gallium(III) arsenide [#216], Cr_Ga at the As core of the 30° Shockley partial dislocation, Burgers vector 1/6⟨112⟩, line along ⟨110⟩, glide plane (111), core structure: glide set, with its core atoms paired along the line, one defect per 16.0 Å of line; r²SCAN (remark: not checked against measurements; includes the potential of a charged line, which depends on the cell); (0/-1) transition level above the bulk valence band maximum for the defect at the dislocation core 0.22 eV
silicon [#227], 90° Shockley partial dislocation with an N interstitial, Burgers vector 1/6⟨112⟩, line along ⟨110⟩, glide plane (111), core structure: glide set, with the double-period reconstruction, one defect per 15.4 Å of line; r²SCAN (remark: not checked against measurements); (+1/0) transition level above the bulk valence band maximum for the defect at the dislocation core 0.23 eV; Fermi level above the bulk VBM at which the defect in the bulk changes between charge states +1 and 0 0.24 eV; Fermi level above the bulk VBM at which the defect in the bulk changes between charge states 0 and -1 0.57 eV